Computed values

Task: estimate the harmonic transition-state theory on r2SCAN+rVV10//rev-vdW-DF2 result for the reaction Ru(dmpd)2* → Ru(CH3C(CH)CHC(CH2)CH3)(dmpd)* + H* on Ru(0001) precovered with 10.1 H per nm² (1.59 nm² cell, dmpd: 2,4-dimethylpentadienyl) (remark: the same calculation in rev-vdW-DF2 missed its lab check on clean surfaces' barriers; the search may have missed a lower arrangement of the layer; may be too fast, as any rise to the separated fragments isn't counted).
Answer: log10(k$_{1}$/s⁻¹), forward step, T = 200 °C 10.6, log10(k$_{1}$/s⁻¹), forward step, T = 300 °C 11.1 and log10(k$_{1}$/s⁻¹), forward step, T = 400 °C 11.5

Q: What does harmonic transition-state theory on r2SCAN+rVV10//rev-vdW-DF2 give for the reaction MoHCp(CO)3* → MoCp(CO)3* + H* on Mo(110) precovered with 9.1 CO per nm² (1.75 nm² cell) (remark: the same calculation in rev-vdW-DF2 missed its lab check on clean surfaces' barriers; may be too fast, as any rise to the separated fragments isn't counted)?
A: The log10(k$_{1}$/s⁻¹), forward step, T = 200 °C is 12.1, the log10(k$_{1}$/s⁻¹), forward step, T = 300 °C is 12.3 and the log10(k$_{1}$/s⁻¹), forward step, T = 400 °C is 12.4.

Task: estimate the harmonic transition-state theory on r2SCAN+rVV10//rev-vdW-DF2 result for the reaction Rh(cod)(Cp)* + O* → Rh(cod)* + cyclo[CH(O)CHCHCHCH]* on Rh(211) precovered with 7.9 O per nm² (1.78 nm² cell, cod: 1,5-cyclooctadiene) (remark: the same calculation in rev-vdW-DF2 missed its lab check on clean surfaces' barriers; the surface itself rearranges; the layer rearranges into a higher form than its reference, and a lower one may exist; an adsorbate's ring lies on the surface, and has nearly left its metal; the barrier may be too high, as the path starts above the reactants' lowest state; the barrier may be too low, as DFT didn't follow the whole path; DFT didn't follow the whole path; the slab's lower magnetic state isn't used; may be too fast, as any rise to the separated fragments isn't counted).
Answer: log10 of the forward rate coefficient in s⁻¹ per surface site at 200 °C, for unit coverages of the reactants -7.5, log10 of the forward rate coefficient in s⁻¹ per surface site at 300 °C, for unit coverages of the reactants -3.7 and log10 of the forward rate coefficient in s⁻¹ per surface site at 400 °C, for unit coverages of the reactants -1.1

Q: What does harmonic transition-state theory on RPBE//rev-vdW-DF2 give for the reaction Ir(CH2CHCHCH2)(Cp)* → Ir(CH2CHCCH2)(Cp)* + H* on Ir(111) precovered with 7.4 O per nm² (simulation cell of 1.61 nm² in the surface plane) (remark: may be too fast, as any rise to the separated fragments isn't counted; the reactant is unbound in this method, so this means little)?
A: The log10(k$_{1}$/s⁻¹), forward step, T = 200 °C is 7.3, the log10(k$_{1}$/s⁻¹), forward step, T = 300 °C is 8.5 and the log10(k$_{1}$/s⁻¹), forward step, T = 400 °C is 9.3.